formula; space group; system; functional; computed bandgap energy [eV]; experiment
B1 lithium fluoride; -; -0.5% uniaxial strain along [001]; GW (G₀W₀@PBE); 13.31; unstrained LiF (Fm-3m): band gap 14.2 eV
Sc₂BiO₄I; #123; -; PW91; 1.91; -